DFT-HSE06 predicts that an yttrium atom occupying a hafnium lattice site in polar orthorhombic hafnium dioxide (Pca21, No. 29) (charge 0, spin 1/2, about C1 symmetry, nucleus: Hf with 7 O at 2.02 to 2.22 Å, 2.2 Å from the atom with the most spin) (remark: a lower, rearranged state exists; the defect's images may have set the spin's place; the electron may be partly the host's own; the isotropic part lacks core polarization) has a Hf-177 isotropic HFCC of -22.5 MHz and an axial part (A∥ − A_iso)/2 of the ¹⁷⁷Hf hyperfine tensor of -0.78 MHz. DFT-r2SCAN predicts that a free-standing [001] nanowire (d = 0.77 nm) of Pt2Si (diplatinum silicide) (I4/mmm, No. 139) (18 atoms/cell, cell formula Pt12Si6, 300 K, I ∥ wire axis) (remark: not checked against measurements; magnetic here, unlike the bulk, perhaps spuriously; another spin state competes; very sensitive to the Fermi level) has a ballistic conductance at -0.2 eV relative to the Fermi level of 0.785 G₀, a ballistic conductance at -0.1 eV relative to the Fermi level of 1.33 G₀, a ballistic conductance at +0.1 eV relative to the Fermi level of 3.01 G₀ and a ballistic conductance at +0.2 eV relative to the Fermi level of 1.98 G₀. DFT-r2SCAN gives an O atom (bonded to 1 In, 2 Ga and 1 Zn; 2.81 Å from the defect) at an O vacancy holding one H (charge -1; as H on metal; the missing O was bonded to 1 In, 1 Ga and 1 Zn; nearest metals Ga at 1.7 Å, Zn at 1.7 Å, In at 2.4 Å, Ga at 2.6 Å and In at 2.9 Å) in InGaZnO4 in the amorphous state (remark: such values missed their lab check; a learned potential made the glass; it may ionize in a larger cell; metals trap two of the electrons, and in HSE06 such forms are almost never as stable as charge +1; the sign means little, as η is near 1) a C_Q(¹⁷O) of 3.29 MHz and an electric-field-gradient (EFG) asymmetry η of 0.90. DFT-HSE06 predicts that the carbon-zirconium pair (C_{O}–Zr_{Al}) in corundum (aluminium oxide) (lowest-energy structure taken separately for each charge) (remark: the supercell may bias an open shell's anisotropy; not checked against measurements) has a biaxial strain coefficient of the formation energy, (001) plane, tensile strain positive, charge state q = 0 of -425 meV/%, a strain derivative of the defect formation energy for uniaxial stress along [100] (tensile strain positive), charge state 0, minimum over defect orientations of -157 meV/% and a rate of change of the formation energy with uniaxial-stress tensile strain along [100], q = 0, highest value over orientations of -140 meV/%. rev-vdW-DF2//r²SCAN+rVV10 predicts that the etch step (*C)3Si• + ClF3(g) → (*C)3SiF + ClF2(g) (the dangling bond taking F from ClF3) on 4H-SiC(0001), with one H on each top Si atom (0.98 nm² cell) (remark: not checked against measurements; a state is metallic, and so sensitive to the k-mesh; a structure isn't fully relaxed; on the hexagonally stacked one of this polytype's two terraces) has a desorption energy of the gas-phase product of 0.41 eV. ωB97X-D3(BJ) predicts that gaseous Rh(NH3)⁻ (triplet, in loosely held pieces, anion of: amminerhodium) has a net Hirshfeld charge on the Rh atom of -0.86 e and an integrated spin density on the Rh atom (Hirshfeld partitioning) of 2.00. r²SCAN+rVV10 gives the etch step (*Ge)2(*GeH)Ge(SH) + HCl(g) → (*Ge)2(*GeH)GeCl + H2S(g) (HCl replacing SH) on SH/H-terminated Ge(100)-(2×1) (one of each per dimer, all SH on one side of the row) (reactive Ge, pre-reaction bond lengths S 2.27, Ge 2.45, Ge 2.46, Ge 2.51 Å, 2.27 Å bond broken, 1.28 nm² supercell) a new Ge-Cl bond length in the product of 2.21 Å. DFT-r2SCAN gives the cadmium-nitrogen pair (Cd_{Ga}–N_{P}) in zinc-blende gallium(III) phosphide (F-43m, No. 216) (charge -1, atom: Ga with 1 N at 1.99 Å and 3 P at 2.39 to 2.42 Å, 2.0 Å from the defect) a QTAIM atomic charge of Ga in the ground state of 0.99 e and a Ga Bader charge variation ΔQ with respect to the perfect lattice of 0.19 e. DFT (LDA) predicts that Ca,W-codoped polar orthorhombic HfO2 (Pca2₁) with 6.25% Ca and 6.25% W on the cation sites (mechanically free, single SQS configuration Hf28Ca2W2O64, uniform polarization flip, spacer layers turn polar and polar layers turn into spacers) (remark: not checked against measurements; the band's highest image may be no saddle; another path to the same state is lower) has a switching barrier E_b of 108.8 meV per formula unit. RPBE//rev-vdW-DF2 gives the CH3OH* → CH3O* + H* step on the (10-15) facet of Ru precovered with 1.2 DMPD per nm² (1.69 nm² cell, dmpd: 2,4-dimethylpentadienyl) an intrinsic activation energy of the surface step, from the adsorbed reactant of 0.62 eV and an activation energy of the reverse reaction from the separately adsorbed products of 1.30 eV. r²SCAN on r²SCAN+rVV10 geometries predicts that the adsorbed product of the step Cu(acac)2 → Cu(acac)* + acac* on bare Ir(111) surface (coverage 0.98 × 10¹⁴ cm⁻²) (remark: the product may have lower forms) has a work function (WF) of the surface with the adsorbed species of 3.82 eV. transition-state theory on r²SCAN+rVV10 predicts that the etch step (*Si)2(*SiH)SiF + HF(g) + H2O(g) → (*Si)(*SiH)SiF2 + *SiH + H2O(g) (HF breaking the Si-Si back bond, with H2O as the proton's relay; doped with P; P in place of a subsurface Si, two bonds from the site) on Si(100)-2×1 with the dangling bond of every dimer atom saturated by one H (1.18 nm² surface cell) (remark: this method missed its lab check on barriers; a state is metallic, and so sensitive to the k-mesh; for very heavy doping, and the dopant's effect is uncertain by about 0.1 eV) has a decadic logarithm of the barrier-crossing rate constant in s⁻¹ from the adsorbed state at 25 °C of -5.6, a decadic logarithm of the barrier-crossing rate constant in s⁻¹ from the adsorbed state at 250 °C of 1.9 and a decadic logarithm of the barrier-crossing rate constant in s⁻¹ from the adsorbed state at 600 °C of 6.0.